Computed values

amorphous Ge35Te50S15 by r2SCAN with HSE06's shift (remark: a learned potential made the glass; this method failed a lab check: Tauc gap, between like materials) -> calculated Tauc optical gap 0.719 eV
amorphous silicon aluminum yttrium oxide (Al/(Si+Al+Y) = 0.3, Y/(Si+Al+Y) = 0.08) by r2SCAN+rVV10 (remark: a learned potential made the glass) -> density 2.728 g/cm³, Young's modulus 83.1 GPa, average number of nearest neighbors per cation 4.25, average bond length 1.752 Å, energy of formation -3.09 eV/atom
amorphous Ge26S74 by a learned potential -> density 2.269 g/cm³, number density n 32.07 atoms/nm³, mean coordination number (MCN) 2.529
amorphous aluminum titanium strontium oxide (Ti/(Al+Ti+Sr) = 0.26, Sr/(Al+Ti+Sr) = 0.12) by r2SCAN+rVV10 (remark: a learned potential made the glass) -> density 3.598 g/cm³, Young's modulus 123 GPa, average number of nearest neighbors per cation 5.17, average bond length 1.982 Å, energy of formation -3.27 eV/atom
amorphous Si oxynitride with 52% N by r2SCAN+rVV10 (remark: a learned potential made the glass) -> density 2.748 g/cm³, Young's modulus 165 GPa, average number of nearest neighbors per cation 3.99, average bond length 1.694 Å, energy of formation -1.86 eV/atom
amorphous SiSrON (31.6 at.% Si, 3.5 at.% Sr, 61 at.% O and 3.9 at.% N) by r2SCAN with HSE06's shift (remark: a learned potential made the glass) -> calculated Tauc optical gap 6.42 eV, n at 633 nm 1.540
amorphous Co-Zr (12 at.% Zr, balance Co) by r2SCAN (remark: a learned potential made the glass) -> density 8.534 g/cm³, average CN 12.5, average bond length 2.592 Å, energy of formation 0.00803 eV/atom
amorphous germanium hafnium zirconium silicon oxide (Ge0.44Hf0.25Zr0.2Si0.11O2) by r2SCAN (remark: a learned potential made the glass) -> static dielectric constant 11.3
amorphous SiYON (28.5 at.% Si, 9 at.% Y, 46.9 at.% O and 15.6 at.% N) by r2SCAN with HSE06's shift (remark: a learned potential made the glass) -> calculated Tauc optical gap 5.07 eV, n at 633 nm 1.751
amorphous ZrON (35 at.% Zr, 55.3 at.% O and 9.8 at.% N) by r2SCAN with HSE06's shift (remark: a learned potential made the glass) -> calculated Tauc optical gap 3.65 eV, n at 633 nm 2.330
amorphous SiBaON (29.3 at.% Si, 13.2 at.% Ba, 28.7 at.% O and 28.7 at.% N) by r2SCAN with HSE06's shift (remark: a learned potential made the glass) -> calculated Tauc optical gap 4.61 eV, n at 633 nm 1.833
amorphous Te-Ge-Se (44 at.% Ge and 6 at.% Se, balance Te) by r2SCAN with HSE06's shift (remark: a learned potential made the glass) -> n at 1550 nm 4.656